Q: What does HSE06 give for ScZrN (P-6m2) (+1.5% biaxial strain in the (11-20) plane, other dimensions held) (remark: without LO-TO splitting)?
A: The highest optical phonon frequency at Γ is 546 cm-1.

Q: What does CHGNet 0.3.0 (machine-learned potential) give for LiGaSeS (I2_12_12_1, #24) (under biaxial strain of +1.5% in the (001) plane) (remark: without LO-TO splitting)?
A: The highest optical phonon frequency at Γ is 266 cm-1.

Task: estimate the r2SCAN result for CaMg2Sb2 (P-3m1, #164) (uniaxial strain ∥ [11-20]: +1.5%) (remark: without LO-TO splitting).
Answer: highest optical phonon frequency at Γ 251 cm-1

Q: What does SevenNet-0 (machine-learned potential) give for La2Al2O2Se3S (Pmc2_1, #26) (remark: without LO-TO splitting)?
A: The highest optical phonon frequency at Γ is 724 cm-1.

Q: What does PBEsol give for ordered Cd0.5Zn0.5Ga3 (P4/mmm, #123) (remark: without LO-TO splitting)?
A: The highest optical phonon frequency at Γ is 155 cm-1.

Measurements on Sn (I41/amd) find a highest zone-centre phonon of 132.5 cm⁻¹ (β-Sn, Γ5 mode, neutron scattering).
Q: What does optB86b-vdW give for white tin (Sn) (remark: without LO-TO splitting)?
A: The highest optical phonon frequency at Γ is 129 cm-1.

Q: What does HSE06 give for Ta2NbWRu2 (Cmmm) (at 15 GPa) (remark: without LO-TO splitting)?
A: The highest optical phonon frequency at Γ is 269 cm-1.

Task: estimate the r2SCAN result for Ti2TaMoNb2C6 (C2, #5) (under biaxial strain of -1% in the (001) plane) (remark: without LO-TO splitting).
Answer: highest optical phonon frequency at Γ 725 cm-1

Q: What does PBEsol give for LuSc3S4F4 (I4mm) (+2.25% biaxial strain in the (110) plane, other dimensions held) (remark: without LO-TO splitting)?
A: The highest optical phonon frequency at Γ is 404 cm-1.

Q: What does PET-OMat-S (machine-learned potential) give for Ta2WV2C5 (P3m1, #156) (remark: without LO-TO splitting)?
A: The highest optical phonon frequency at Γ is 705 cm-1.

Task: estimate the PBEsol result for W2MoPd (P4/mmm, #123) (remark: without LO-TO splitting).
Answer: highest optical phonon frequency at Γ 247 cm-1

Task: estimate the PBEsol result for AgCu2AsTe4 (I-42m) (-0.8% biaxial strain in the (001) plane) (remark: without LO-TO splitting).
Answer: highest optical phonon frequency at Γ 195 cm-1

Q: What does PBEsol give for Ca2PtO4 (Cmmm, #65) (remark: without LO-TO splitting)?
A: The highest optical phonon frequency at Γ is 537 cm-1.

Q: What does HSE06 give for AgLi2PS4 (I-42m, #121) (remark: without LO-TO splitting)?
A: The highest optical phonon frequency at Γ is 545 cm-1.

Q: What does HSE06 give for Ti2MoCu (P4/mmm, #123) (remark: without LO-TO splitting)?
A: The highest optical phonon frequency at Γ is 303 cm-1.

Task: estimate the PET-OMAD-S (machine-learned potential) result for Ga2AlB3N2P4 (Cm, #8) (remark: without LO-TO splitting).
Answer: highest optical phonon frequency at Γ 900 cm-1

Task: estimate the PBEsol result for MgTe (Pmmn) (remark: without LO-TO splitting).
Answer: highest optical phonon frequency at Γ 290 cm-1

Q: What does PBEsol give for Rb5CuO2Te (P4/mmm, #123) (remark: without LO-TO splitting)?
A: The highest optical phonon frequency at Γ is 617 cm-1.

Task: estimate the PET-OMat-S (machine-learned potential) result for Ta5Ru (C2/m, #12) (uniaxial strain ∥ [010]: -3%) (remark: without LO-TO splitting).
Answer: highest optical phonon frequency at Γ 191 cm-1

Q: What does PET-OMat-S (machine-learned potential) give for InGaNBi (Pm, #6) (remark: without LO-TO splitting)?
A: The highest optical phonon frequency at Γ is 555 cm-1.

Task: estimate the MACE-MPA-0 (machine-learned potential) result for Hf2TiMnAl3 (P6mm, #183) ([11-20] axis strained by +2%, remaining dimensions unchanged) (remark: without LO-TO splitting).
Answer: highest optical phonon frequency at Γ 364 cm-1

Q: What does PET-MAD-S 1.6 (machine-learned potential) give for Ag2CuSbSe4 (I-4) (remark: without LO-TO splitting)?
A: The highest optical phonon frequency at Γ is 212 cm-1.

Q: What does PET-MAD-S 1.6 (machine-learned potential) give for ScO2 (P-1, #2) (remark: without LO-TO splitting)?
A: The highest optical phonon frequency at Γ is 1033 cm-1.

Task: estimate the PET-MAD-S 1.6 (machine-learned potential) result for V5Ga (Cmmm) (remark: without LO-TO splitting).
Answer: highest optical phonon frequency at Γ 311 cm-1